Simulation summary

Within r2SCAN+rVV10, a surface Si atom (bonded to 4 O, and to C of the adsorbate; 1.4 Å below the adsorbate-free surface's top heavy atom) beside intact adsorbed MgCp2 on dried amorphous SiO2, with strained, exposed Si and 1.4 free OH per nm² (coverage 0.69 per nm²) (remark: one small patch, and a learned potential made the glass; the surface is metastable, as it has a lower form; partly dissociated, with a bond stretched by over 18%; at best metastable, as a reacted form is lower) is found to have a shortest bond length Si-O of 1.67 Å, a longest bond length Si-O of 1.99 Å and a bond length Si-C (to the adsorbate) of 1.95 Å.